DFT results

PBEsol on r²SCAN geometries gives substitutional Li on the Cu site at the (111) intrinsic stacking fault in copper [Fm-3m, #225] (remark: not checked against measurements) a segregation energy (on the site nearest the fault plane, negative if bound) of -0.019 eV.

rev-vdW-DF2 predicts that Mg-substituted IrSi(011) (Si-terminated, one Si → Mg, site depth 1.5 Å) (lattice parameters b < a < c) (remark: this method missed its lab check on pure metals; reference state: a whole plane shifted sideways, so it may depend on the slab's size) has a segregation energy (from the like site 4.5 Å deep, negative if this site is favored) of 0.09 eV.